Calculated properties

We ran r2SCAN+rVV10 on the band of the antisymmetric Hf-N stretch of NH2 bonded to Hf (2 modes per cell) at the reacting site before the step N-H* + N-Hf(NH2)3* → (N)2Hf(NH2)2* + NH3 (earlier: HfCl4 binds at N-H and loses Cl as HCl, then NH3 replaces the grafted group's Cl with NH2, releasing HCl (three times)) on (0001) face of beta-Si3N4 carrying 6.0 NH2 sites and 6.0 NH sites per nm² (cell area 1.5 nm²) (remark: less sure, as it couples to atoms that were held) and found that its proportion of the band due to the named motion is 64 %.

We ran PBEsol on the band of the O-H stretch of weakly hydrogen-bonded OH bonded to Si (the lower in wavenumber of 2 such; 2 modes per cell) at the reacting site before the step O-H* + SiMe3Cl → O-SiMe2Cl* + CH4 on low-cristobalite SiO2(101) (single-silanol coverage: 4.9 nm⁻²) (cell area 1.6 nm²) (remark: not checked against measurements; rough, from few k-points) and found that its absolute IR intensity A per cell (E ∥ surface, both directions summed) is 1100 km/mol.

When Ni on Mo's site beside an adatom of H in free-standing monolayer 2H-MoS2 is calculated with HSE06 (remark: not checked against measurements), the pair binding energy for neutral pair from neutral constituents (energy cost of separating the pair) is 2.31 eV.

When a Zn atom (bonded to 4 O; 2.47 Å from the defect) at an O vacancy (charge 0; the missing O was bonded to 1 Ga and 3 Zn; nearest metals Ga at 1.4 Å, Zn at 2.0 Å, Zn at 2.4 Å, Zn at 2.5 Å and Ga at 3.4 Å) in amorphous Ga-Zn oxide (Ga:Zn = 1:2) is calculated with LAK on r2SCAN geometries (remark: such values missed their lab check; a learned potential made the glass; includes a lasting rearrangement of the glass), the electric quadrupole interaction constant C_Q(⁶⁷Zn) is 29.0 MHz.